First-principles data

r2SCAN meta-GGA gives a two-dimensional (2D) nanosheet of NbWReS₆ (+1.2% biaxial strain in its plane) a computed smallest direct gap of 1.422 eV.

HSE06 hybrid DFT predicts that rhombohedral SiGe (R3m, #160) (-3% biaxial strain in the (11-20) plane, other dimensions held) has a computed smallest direct gap of 1.423 eV.

HSEsol gives rocksalt NaI a computed smallest direct gap of 4.644 eV. In the lab, NaI (Fm-3m) shows a band gap of 5.9 eV (300 K, Tl-activated scintillator).

GW (G0W0 from PBE) gives trigonal Al₄TeSeS₂ (P3m1, #156) (+1.5% biaxial strain in the (0001) plane) a computed smallest direct gap of 2.341 eV.

TASK predicts that tetragonal Hf₂ZrTiSe₈ (P4̄2m, #111) has a computed smallest direct gap of 0.819 eV.

GW (G0W0 from PBEsol) gives rhombohedral Al₂PAs (R3m, #160) (+3% biaxial strain in the (0001) plane) a computed smallest direct gap of 2.398 eV.

r²SCAN+rVV10 predicts that KLaZr2O6 (P4/mmm) has a computed smallest direct gap of 3.795 eV.

HSE06@PBE gives orthorhombic CaCdS₂O₈ (Amm2, #38) (+2.4% uniaxial strain along [100], other dimensions held) a computed smallest direct gap of 5.847 eV.